gas-phase dissociative electron attachment e⁻ + SiH(NsBu2) → SiH⁻ + NsBu2; ωB97M-V//ωB97X-D3(BJ) (remark: not checked against measurements); 0 K thermochemical threshold energy: 2.88 eV
the gas-phase dissociative ionization e⁻ + MeOH → CH3 + OH⁺ + 2 e⁻, parent molecule: methanol; B2GP-PLYP-D3(BJ)//ωB97X-D3(BJ) (remark: this method's mean absolute error is over its lab check's limit); 0 K thermochemical threshold energy: 16.72 eV
gas-phase ion-pair formation e⁻ + InMe(OEt) → In(OEt)⁺ + CH3⁻ + e⁻; B2GP-PLYP-D3(BJ)//ωB97X-D3(BJ) (remark: not checked against measurements); 0 K thermochemical threshold energy: 8.87 eV
gas-phase dissociative electron attachment e⁻ + n-Si4H10 → SiH3SiH2SiH2SiH2 + H⁻, parent molecule: tetrasilane; r2SCAN-D4//ωB97X-D3(BJ) (remark: not checked against measurements); 0 K thermochemical threshold energy: 2.88 eV
gas-phase electron-impact dissociative ionization SiBrI + e⁻ → Br⁺ + SiI + 2e⁻; PBE0-D3(BJ)//ωB97X-D3(BJ) (remark: not checked against measurements); 0 K thermochemical threshold energy: 15.36 eV
the gas-phase dissociative ionization e⁻ + GaClBr → GaBr + Cl⁺ + 2 e⁻; r2SCAN-D4//ωB97X-D3(BJ) (remark: not checked against measurements); 0 K thermochemical threshold energy: 15.32 eV
gas-phase dissociative ionization e⁻ + 1-C6H12 → CH3CH2CH2CHCHCH2⁺ + H + 2 e⁻, parent molecule: 1-hexene; PBE0-D3(BJ)//ωB97X-D3(BJ); 0 K thermochemical threshold energy: 10.66 eV
the gas-phase ion-pair formation e⁻ + TeH(SiH3) → TeH⁻ + SiH3⁺ + e⁻; PBE0-D3(BJ)//ωB97X-D3(BJ) (remark: not checked against measurements); 0 K thermochemical threshold energy: 8.87 eV
electron-impact cracking of IrCl(CO)2 gas to IrCl(CO)⁺ + CO + 2e⁻; B2GP-PLYP-D3(BJ)//ωB97X-D3(BJ) (remark: not checked against measurements); 0 K thermochemical threshold energy: 12.04 eV
electron-induced ion-pair dissociation of gaseous Ru(C2H4)(CO) into C2H4⁺ and Ru(CO)⁻; CCSD(T)//ωB97X-D3(BJ) (remark: not checked against measurements; some of this molecule's thresholds have a large triples correction; a ground state's spin is unsure; spin-contaminated); 0 K thermochemical threshold energy: 10.77 eV
gas-phase dissociative ionization e⁻ + Cu(acac)(N2) → Cu(N2)⁺ + acac + 2 e⁻, acac: acetylacetonato; B2GP-PLYP-D3(BJ)//ωB97X-D3(BJ) (remark: not checked against measurements); 0 K thermochemical threshold energy: 11.12 eV
Cl⁻ production by DEA to gas-phase ReCl2 with ReCl as the neutral fragment; r2SCAN-D4//ωB97X-D3(BJ) (remark: not checked against measurements; a ground state's spin is unsure); 0 K thermochemical threshold energy: 1.20 eV
F⁻ production by DEA to gas-phase GeF(NH2) with Ge(NH2) as the neutral fragment; CCSD(T)//ωB97X-D3(BJ) (remark: not checked against measurements); 0 K thermochemical threshold energy: 2.18 eV
the gas-phase dissociative ionization e⁻ + SnCl3(NiPr2) → SnCl3 + NiPr2⁺ (rearranged) + 2 e⁻; r2SCAN-D4//ωB97X-D3(BJ) (remark: not checked against measurements); 0 K thermochemical threshold energy: 7.45 eV
gas-phase dissociative ionization e⁻ + LaMe3 → LaMe2⁺ + CH3 + 2 e⁻; B2GP-PLYP-D3(BJ)//ωB97X-D3(BJ) (remark: not checked against measurements); 0 K thermochemical threshold energy: 7.87 eV
gas-phase dissociative electron attachment e⁻ + Zr(NMe2)(OH) → Zr(NMe2)⁻ + OH; PBE0-D3(BJ)//ωB97X-D3(BJ) (remark: not checked against measurements; a ground state's spin is unsure); 0 K thermochemical threshold energy: 4.88 eV